DFT results

* MnGa2AsO8 (space group Cmmm): r²SCAN+U 3d-projected electron count per Mn site in the occupied bands 4.7, centroid of the occupied Mn 3d PDOS (E$_F$ = 0) -3.93 eV, 4s-projected electron count per Ga site in the occupied bands 0.5, centroid of the occupied Ga 4s PDOS (E$_F$ = 0) -5.96 eV, 4p-projected electron count per Ga site in the occupied bands 0.7, centroid of the occupied Ga 4p PDOS (E$_F$ = 0) -3.99 eV
* Hf4MoZn3 (space group P4/mmm): DFT-r2SCAN mean ε2 over 800–2500 nm (interband only, no Drude term) 32
* CoSnAs (space group P21/c): DFT-r2SCAN ρλ along the worst axis 34.3 ×10⁻¹⁶ Ω m²
* YPdPt2Si2 (space group P-3m1): DFT-r2SCAN width of the energy range where the principal components of Re ε differ in sign 0.35 eV, mean ε2 over 800–2500 nm (interband only, no Drude term) 28
* rhombohedral La$_2$PtS (space group R$\bar{3}$m): r²SCAN+rVV10 mean Bader effective charge Q$_B$ of La 1.62 e, mean Bader effective charge Q$_B$ of Pt -1.79 e, mean Bader effective charge Q$_B$ of S -1.44 e
* orthorhombic BaAl$_4$O$_7$ (space group Pnma): DFT-r2SCAN shear modulus 50.3 GPa, Young's modulus E 125 GPa, Poisson's ratio (μ) 0.24, density 3.63 g/cm³, B 79.9 GPa, universal anisotropic index 0.27
* monoclinic C$_{12}$H$_{20}$N$_2$OSi (space group P2$_1$): r²SCAN+rVV10 b-axis hole mass m$_h$,b 2.0 m_0
* CsBa2PaS5 (space group Immm): r²SCAN+rVV10 principal EFG component V$_{zz}$ at the Cs site 7.09 ×10²¹ V/m², η$_Q$(Cs) 0.26, Cs quadrupolar coupling magnitude 0.588 MHz, max. NQR freq. (Cs) 0.125 MHz, principal EFG component V$_{zz}$ at the Ba site -5.99 ×10²¹ V/m², η$_Q$(Ba) 0.65
* trigonal MgCd$_2$O$_3$ (space group P$\bar{3}$m1): DFT-r2SCAN 4d-projected electron count per Cd site in the occupied bands 9.9, occupied Cd 4d band center relative to the valence band maximum -6.69 eV, 2p-projected electron count per O site in the occupied bands 5.4, occupied O 2p band center relative to the valence band maximum -2.01 eV
* Ba5Pd2Au5 (space group C2/m): DFT-r2SCAN formation energy from the elements -0.7 eV atom⁻¹
* BaGd2NiO5 (space group Immm): r²SCAN+U shifted to the HSE06 gap refractive index n (λ → ∞) 2.06, electronic dielectric constant 4.26, n(589 nm) 2.11, birefringence in the long-wavelength limit 0.039, birefringence at a wavelength of 589 nm 0.044, Abbe number (ν$_d$) 33
* tetragonal CdIn$_2$GeAs$_4$ (space group I$\bar{4}$2m): r²SCAN+rVV10 bulk elastic modulus 62 GPa
* tetragonal Rb$_2$TlCd$_2$F$_7$ (space group I4/mmm): DFT-r2SCAN electron effective mass m$_n$* (density of states) 0.62 m_0, electron effective density of states (Nc) at 300 K 1.2e+19 cm⁻³, gap to the next-higher conduction band 0.68 eV, effective mass of a hole (m*$_h$) 1.9 m_0, hole DOS mass m$_{dh}$ 6.9 m_0, hole effective density of states (Nv) at 300 K 4.5e+20 cm⁻³
* Sc2IrAu (space group P4/mmm): DFT-r2SCAN absorption cross section per particle volume (C$_{abs}$/V) for a small sphere immersed in water, 400 to 700 nm 23 μm²/μm³, absorption cross section per particle volume (C$_{abs}$/V) for a small sphere immersed in water, 700 to 1350 nm 6.3 μm²/μm³
* RuCuZn (space group P4/nmm): DFT-r2SCAN average Bader volume of Ru 14.5 Å³, average Bader volume of Cu 12.2 Å³, average Bader volume of Zn 11.8 Å³
* monoclinic KPrSiS$_4$ (space group P2$_1$): r²SCAN+rVV10 bulk elastic modulus 27 GPa